Simulation summary

Within r2SCAN+SOC + Boltzmann transport with a constant mean free path, ZrPtAl (#189) (r2SCAN-relaxed structure) (remark: the same calculation in r2SCAN missed its lab check; so anisotropic that a polycrystal's value can lie far from the mean) is found to have an ordinary weak-field Hall coefficient at 295 K (negative if electron-like) (field along a) of 4.83 ×10⁻¹⁰ m³/C, an ordinary weak-field Hall coefficient at 295 K (negative if electron-like) (field along c) of 11.0 ×10⁻¹⁰ m³/C and an ordinary weak-field Hall coefficient at 295 K (negative if electron-like) (averaged over directions) of 6.90 ×10⁻¹⁰ m³/C.
Within r2SCAN meta-GGA, a Ga atom (with a share of the trapped electrons; neighbours O at 1.90, 1.91 and 2.06 Å; nearest metal Zn at 2.50 Å; 1.68 Å from the defect) at an O vacancy (charge 0; the missing O was bonded to 2 Ga and 1 Zn; nearest metals Zn at 1.4 Å, Ga at 1.7 Å, Ga at 2.8 Å, Ga at 3.6 Å and In at 3.7 Å) in amorphous InGaZnO4 of low density (5.24 g/cm³) (remark: not checked against measurements; a learned potential made the glass; with the core hole its sign may differ) is found to have an initial-state Ga 1s binding-energy shift (relative to its element's mean in the defect-free film) of 0.12 eV and an initial-state Ga 1s binding-energy shift (relative to the same atom without the defect) of 0.26 eV.
The reaction [C11H19O2]* + Mo(CO)6 → [C11H19O2]Mo(CO)5* + CO at a full inhibitor layer of 2,2,6,6-tetramethyl-3,5-heptanedione (enol) (bound by Hthd + OH* → C11H19O2* + H2O; 1.8 per nm²), less one molecule per cell, on amorphous Al2O3 with 7.2 OH per nm² (1.11 nm² cell) was studied in HSE06-D3(BJ)//r2SCAN+rVV10 (remark: not checked against measurements; one patch of a glass that a learned potential made; the slab has a lower form), where its transition-state energy (relative to the separated reactants) equals 1.08 eV, its activation barrier (from the adsorbed state) equals 1.86 eV, its reaction energy (from the separated reactants to the adsorbed products) equals 0.52 eV and its reaction energy (from the separated reactants to the separated products) equals 0.73 eV.
Within RPBE, Ru (P63/mmc) (in shear on (10-10) along [0001], other stresses relaxed) (remark: the same calculation in r2SCAN missed its lab check) is found to have an ideal shear strength (first peak of the true stress) of 16.9 GPa.
F_O in amorphous In-Ga-Zn-O (In:Ga:Zn = 2:1:2) (site mean, EF set to the CBM, μ values = ½E(F2) and ½E(O2)) was studied in DD-PBE0 (remark: a learned potential made the glass; not checked against measurements; some sites trap no further electrons; some of its traps are shallow in r2SCAN, and may ionise in a larger cell), where its formation energy (charge -1) equals 0.48 eV.
oxygen-deficient Al-doped rutile TiO2 (2 Ti-site Al and 1 O vacancy in 8 f.u.) (lowest arrangement found, (110) film strained 50% of the way to the lattice of IrO2, space group Cm) was studied in DFT (PBEsol) (remark: not checked against measurements), where its strain energy relative to the stress-free cell equals 33.0 meV per formula unit, its mean in-plane stress (positive if tensile) equals 5.3 GPa, its strain imposed on the film's plane through the basal lattice constant (positive if tensile) equals -0.83 % and its strain imposed on the film's plane through lattice constant c (positive if tensile) equals 3.51 %.
Within RPBE//r2SCAN+rVV10, the reaction O(g) → O(surface) on O/NiAl(110) with 1.1 O atoms nm⁻² adsorbed on the originally clean surface (periodic surface cell, 0.92 nm² in area) (remark: r2SCAN+rVV10 missed its lab check) is found to have a mean reaction energy (from zero up to this coverage) of -5.56 eV.
an isolated neutral O–Te atom pair (energies in the center-of-mass system, collision at zero impact parameter, lowest state found) was studied in scalar-relativistic r2SCAN (remark: not checked against measurements), where its distance of closest approach (at 1 eV) equals 1.443 Å, its distance of closest approach (at 3 eV) equals 1.399 Å, its distance of closest approach (at 10 eV) equals 1.297 Å, its distance of closest approach (at 30 eV) equals 1.146 Å, its distance of closest approach (at 100 eV) equals 0.925 Å and its distance of closest approach (at 300 eV) equals 0.688 Å.
Within DFT (PBEsol), the band of the rock of CH3 bonded to N (mixed with the antisymmetric deformation of CH3 bonded to N; the highest in wavenumber of 3 such; one mode per cell) at the reacting site after the step SiMe3(NMe2) → SiMe3* + NMe2* on clean (100) face of silicon with p(2×2)-ordered buckled dimers (computational cell 1.2 nm² in area) (remark: not checked against measurements; the product may have lower forms) is found to have an infrared intensity (per cell, field normal to the surface) of 5.5 km/mol.
gaseous PFCl2 (name: dichlorofluorophosphine) was studied in PBE0-D3(BJ)//ωB97X-D3(BJ), where its vertical ionization energy equals 10.68 eV.
The reaction BuPO3H2 → C4H10O3P* + H* (by C-H scission; BuPO3H2 = butylphosphonic acid) on bare W(110) (1.13 nm² cell) was studied in r2SCAN+rVV10 (remark: this method missed its lab check on barriers), where its activation barrier (from the adsorbed state) equals 0.67 eV and its transition-state energy (relative to the separated reactants) equals -1.34 eV.
H2O(a) + Cl(a) → HCl(a) + OH(a) on RuAl(100) (Al-terminated) was studied in rev-vdW-DF2 (remark: not checked against measurements), where its reaction energy (each species adsorbed separately) equals 0.86 eV.
Within rev-vdW-DF2//r2SCAN+rVV10, NH2 adsorbed on β-Si3N4(0001) with 6.0 NH2 and 6.0 NH per nm² (coverage 0.67 per nm², intact) (remark: not checked against measurements) is found to have an adsorption energy (negative if bound) of -0.33 eV.
The reaction O-SiMe3* + Hf(NEtMe)4 → O-Hf(NEtMe)3* + SiMe3(NEtMe) (inhibitor's displacement; following O-H* + SiMe3(NMe2) → O-SiMe3* + HNMe2; the grafted Si is bonded to one O of the surface) on hydroxylated α-cristobalite SiO2(101) with 4.9 single silanols per nm² (slab model with a 1.63 nm² lateral cell) was studied in r2SCAN+rVV10 (remark: not checked against measurements; other bonds change too), where its reaction energy (from the separated reactants to the separated products) equals -1.89 eV and its reaction energy (from the separated reactants to the adsorbed products, before desorption) equals -0.86 eV.
An O atom (neighbours Ga at 1.91 Å (which has 4 O), Ga at 1.93 Å (4 O), Zn at 2.07 Å (4 O), Zn at 2.24 Å (4 O); 2.84 Å from the defect) at an O vacancy (charge +1; the missing O was bonded to 1 Ga and 3 Zn; nearest metals Zn at 1.6 Å, Zn at 1.7 Å, Zn at 2.4 Å, Ga at 3.1 Å and Ga at 3.3 Å) in amorphous Ga-Zn mixed oxide with a molar Ga-to-Zn ratio of 1:1 was studied in HSE06 on r2SCAN geometries (remark: not checked against measurements; a learned potential made the glass; this form is never the stable one in HSE06), where its isotropic ¹⁷O hyperfine coupling equals -34.4 MHz, its principal ¹⁷O hyperfine value (smallest in size) equals -28.6 MHz, its principal ¹⁷O hyperfine value (middle in size) equals -28.7 MHz and its principal ¹⁷O hyperfine value (largest in size) equals -45.8 MHz.
the reaction AlH(Me-amd)* → Al(Me-amd)* + H* on Co(0001) (Me-amd: N,N'-dimethylacetamidinate) was studied in rev-vdW-DF2 (remark: this method puts whole depositions too far uphill), where its reaction energy (each species adsorbed separately) equals -0.12 eV.